Calculated properties

When w-Al$_{0.67}$Sc$_{0.33}$N with 12.5% Si and 4.17% compensating vacancies on the cation sublattice (zero stress, one Al$_{24}$Sc$_{16}$Si$_6$N$_{48}$ SQS supercell, best unconstrained minimum-energy path found for switching 48 f.u.) is calculated with DFT-PBEsol (remark: not checked against measurements), the switching barrier is 36.3 meV per formula unit.
We ran HSE06 on r²SCAN geometries on an O atom (bonded to 2 Ga and 2 Zn; to 2 Ga and 1 Zn without the defect; 2.53 Å from the defect) at interstitial H (charge -1; as H on metal; nearest metals Ga at 1.7 Å, In at 2.0 Å, In at 2.4 Å, In at 3.2 Å and Ga at 3.4 Å) in low-density a-InGaZnO$_4$ (ρ = 4.75 g/cm³) (remark: such values missed their lab check; a learned potential made the glass; usually not the lowest form at this charge) and found that its quadrupole coupling C_Q of ¹⁷O is 3.38 MHz.
When monoclinic P21/c HfO$_2$ with 12.5% cation-site Al doping and 3.12% of O sites vacant for charge compensation (on a (111) polar-phase template at -2% epitaxial strain, in its own energetically favored orientation, one Hf$_{28}$Al$_4$O$_{62}$ quasirandom configuration) is calculated with DFT-PBEsol (remark: not checked against measurements), the mean static permittivity (at fixed strain) is 19.3, the static permittivity normal to the film (at fixed strain, with its long axis at about 55° to the film's normal, its twofold axis at about 55° to the film's normal and the normal within its acute angle) is 18.9, the mean optical permittivity is 4.74, the lowest principal static permittivity (at fixed strain) is 14.5, the middle principal static permittivity (at fixed strain) is 19.6 and the highest principal static permittivity (at fixed strain) is 23.8.
When the gas-phase dissociative electron attachment e⁻ + Ta(NtBu)(OH) → Ta(OH) + NtBu⁻ is calculated with B2GP-PLYP-D3(BJ)//ωB97X-D3(BJ) (remark: not checked against measurements; spin-contaminated), the thermochemical threshold energy at 0 K is 6.18 eV.